Computed values

rSCAN predicts that K_Sr in orthorhombic H4 Mg1 Sr1 (space group Cmc21, no. 36) (8.33% K substitution) has a calculated largest E_g near the Fermi energy of 3.122 eV and a calculated energy of the lowest unoccupied state relative to the highest occupied state of 0.000 eV.

DFT (r2SCAN) predicts that the (110) facet of tetragonal Cu4 Pt1 Rh1 (space group P4/mmm, no. 123) (3.8 Å thick film) has an average distance from each atom to its closest neighbor of 2.473 Å, a distance between the top and bottom atomic planes of the slab of 2.086 Å and a smallest interatomic separation of 2.445 Å.

DFT (PBEsol) gives As_O (site 5 of 6) in triclinic ordered SrHf0.75Ti0.25O3 (space group P-1, no. 2) (substitution level 1/24) (remark: doubtful) a substitutional energy of 8.23 eV.

r²SCAN+SOC predicts that the (010) facet of monoclinic As1 Sc3 Te2 (space group C2/c, no. 15) (18.0 Å thick film) has a density of states within about 0.2 eV of the Fermi energy of 0.657 states/eV per atom.

TM predicts that the (110) facet of tetragonal Co1 Ni4 (space group I4/m, no. 87) (3.9 Å thick film) (remark: doubtful: it includes the strain energy of another functional's geometry) has a γ_surf of 3.16 J/m2.

DFT (PBEsol) gives the (001) facet of monoclinic C2 Mo2 Nb1 W1 (space group P21, no. 4) (18.2 Å thick film) a density of states within about 0.2 eV of the Fermi energy of 0.616 states/eV per atom.

r²SCAN+rVV10 gives Cl_Se (next to 1 Nb and 2 Ti) in a sheet of Nb2 Se6 Ti1 (substitution level 1/18) a work function φ of 5.29 eV.

r²SCAN+SOC gives neutral V_Se (site 2 of 2) in monoclinic Ba2 S1 Se3 Si1 (space group P21/m, no. 11) (28-atom cell, chemical potentials of the pure elements) a formation enthalpy of 2.63 eV.